Computed values

ferroelectric orthorhombic HfO$_{2}$, complex of Sr at the Hf position and Ta at the Hf position (Sr$_{Hf}$–Ta$_{Hf}$), charge 0, spin 1/2, about C1 symmetry, nucleus: Hf with 7 O at 2.03 to 2.27 Å, 4.0 Å from the atom with the most spin by hybrid DFT (HSE06) (remark: this charge is never the stable one; the electron may be partly the host's own; the isotropic part lacks core polarization) -> isotropic hyperfine coupling constant of ¹⁷⁷Hf 16.2 MHz, dipolar ¹⁷⁷Hf hyperfine coupling constant T (A∥ = a$_{iso}$ + 2T) 4.64 MHz